DFT results

shorted FeCAP made of (111)-oriented Pca21 Hf₀.₅Zr₀.₅O₂ and Ru(0001) electrodes, 6 cation planes thick, ordered alloy, hcp Ru strained to fit the film, abrupt single-domain model, polarization counted from cubic fluorite, polarized from bottom to top, with one added H atom just above cation plane 1 from the bottom (by its place in the cubic fluorite), one per 45 Å², neutral cell by r2SCAN+rVV10 (remark: not checked against measurements) → distance from the added H to the nearest Zr (after relaxation) 2.30 Å, distance from the added H to the nearest O (after relaxation) 1.01 Å, distance from the added H to the nearest Hf (after relaxation) 2.63 Å